the reaction Ru(C6H6)(chd)* → Ru(cyclo[CCHCHCHCHCH])(chd)* + H* on Ru(0001) precovered with 7.5 O per nm² (1.59 nm² cell, chd: 1,3-cyclohexadiene) was studied in rev-vdW-DF2 (remark: the barrier may be too high, as the path starts above the reactants' lowest state), where its stretched C-H bond length in the TS geometry (bond breaking) equals 1.60 Å, its magnitude of the TS imaginary frequency with the slab atoms held fixed equals 765 1/cm, its q_Bader(ads) at the TS equals 0.09 e and its E_ZPE(TS) − E_ZPE(IS) equals -0.17 eV.
CH4(a) → CH3(a) + H(a) on the Pt(111) facet was studied in rev-vdW-DF2, where its stretched C-H bond length in the TS geometry (bond breaking) equals 1.48 Å, its magnitude of the TS imaginary frequency with the slab atoms held fixed equals 926 1/cm, its q_Bader(ads) at the TS equals 0.16 e and its E_ZPE(TS) − E_ZPE(IS) equals -0.11 eV.